When tetragonal PrRh2Ge2 in No. 139 is calculated with r2SCAN, the u_rms of Pr along c at 298 K is 0.082 angstrom, the root-mean-square displacement of praseodymium perpendicular to the c axis at 298 K is 0.075 angstrom, the u_rms of Rh along c at 298 K is 0.077 angstrom, the root-mean-square displacement of rhodium perpendicular to the c axis at 298 K is 0.063 angstrom, the u_rms of Ge along c at 298 K is 0.075 angstrom and the root-mean-square displacement of germanium perpendicular to the c axis at 298 K is 0.070 angstrom.

We ran r²SCAN+U on tetragonal Mg14MnVO16 in No. 123 and found that its u_rms of O along c at 298 K is 0.064 angstrom and its root-mean-square displacement of oxygen perpendicular to the c axis at 298 K is 0.064 angstrom.

We ran r²SCAN+U on blödite-type Na2Mn(SO4)2·4H2O and found that its rms displacement of O along the a axis at 298 K is 0.129 angstrom, its rms vibrational amplitude of O in the b direction at 298 K is 0.136 angstrom and its u_rms of O along c at 298 K is 0.133 angstrom.

When tetragonal KNaEuTaO5 in No. 129 is calculated with r2SCAN, the u_rms of K along c at 298 K is 0.212 angstrom, the root-mean-square displacement of potassium perpendicular to the c axis at 298 K is 0.123 angstrom, the u_rms of Na along c at 298 K is 0.094 angstrom, the root-mean-square displacement of sodium perpendicular to the c axis at 298 K is 0.092 angstrom, the u_rms of Eu along c at 298 K is 0.084 angstrom and the root-mean-square displacement of europium perpendicular to the c axis at 298 K is 0.068 angstrom.

When LiTmSiO4 in Pnma is calculated with r2SCAN, the rms displacement of Li along the a axis at 298 K is 0.151 angstrom, the rms vibrational amplitude of Li in the b direction at 298 K is 0.158 angstrom, the u_rms of Li along c at 298 K is 0.166 angstrom, the rms displacement of Tm along the a axis at 298 K is 0.068 angstrom, the rms vibrational amplitude of Tm in the b direction at 298 K is 0.064 angstrom and the u_rms of Tm along c at 298 K is 0.070 angstrom.

When AgAsS2 in R-3 is calculated with r2SCAN, the u_rms of Ag along c at 298 K is 0.173 angstrom, the root-mean-square displacement of silver perpendicular to the c axis at 298 K is 0.168 angstrom, the u_rms of As along c at 298 K is 0.128 angstrom, the root-mean-square displacement of arsenic perpendicular to the c axis at 298 K is 0.119 angstrom, the u_rms of S along c at 298 K is 0.145 angstrom and the root-mean-square displacement of sulfur perpendicular to the c axis at 298 K is 0.119 angstrom.

We ran r2SCAN on VP4 in C2/c and found that its rms displacement of V along the a axis at 298 K is 0.062 angstrom, its rms vibrational amplitude of V in the b direction at 298 K is 0.063 angstrom, its u_rms of V along c at 298 K is 0.081 angstrom, its rms displacement of P along the a axis at 298 K is 0.067 angstrom, its rms vibrational amplitude of P in the b direction at 298 K is 0.073 angstrom and its u_rms of P along c at 298 K is 0.078 angstrom.

We ran r2SCAN on tetragonal Mn2As in No. 129 and found that its u_rms of Mn along c at 298 K is 0.088 angstrom, its root-mean-square displacement of manganese perpendicular to the c axis at 298 K is 0.104 angstrom, its u_rms of As along c at 298 K is 0.077 angstrom and its root-mean-square displacement of arsenic perpendicular to the c axis at 298 K is 0.088 angstrom.

We ran r²SCAN+U on orthorhombic Bi12FeO20 in No. 23 and found that its rms displacement of Bi along the a axis at 298 K is 0.100 angstrom, its rms vibrational amplitude of Bi in the b direction at 298 K is 0.100 angstrom, its u_rms of Bi along c at 298 K is 0.099 angstrom, its rms displacement of Fe along the a axis at 298 K is 0.095 angstrom, its rms vibrational amplitude of Fe in the b direction at 298 K is 0.088 angstrom and its u_rms of Fe along c at 298 K is 0.085 angstrom.

When monoclinic Li2SO4·H2O in No. 4 is calculated with r2SCAN, the rms displacement of Li along the a axis at 298 K is 0.132 angstrom, the rms vibrational amplitude of Li in the b direction at 298 K is 0.130 angstrom, the u_rms of Li along c at 298 K is 0.126 angstrom, the rms displacement of H along the a axis at 298 K is 0.193 angstrom, the rms vibrational amplitude of H in the b direction at 298 K is 0.251 angstrom and the u_rms of H along c at 298 K is 0.223 angstrom.

We ran r2SCAN on trigonal Li14P2O3N6 in No. 147 and found that its u_rms of N along c at 298 K is 0.075 angstrom and its root-mean-square displacement of nitrogen perpendicular to the c axis at 298 K is 0.069 angstrom.

We ran r²SCAN+rVV10 on triclinic BaSb2F12 in No. 2 and found that its rms displacement of Ba along the a axis at 298 K is 0.108 angstrom, its rms vibrational amplitude of Ba in the b direction at 298 K is 0.105 angstrom, its u_rms of Ba along c at 298 K is 0.119 angstrom, its rms displacement of Sb along the a axis at 298 K is 0.103 angstrom, its rms vibrational amplitude of Sb in the b direction at 298 K is 0.100 angstrom and its u_rms of Sb along c at 298 K is 0.100 angstrom.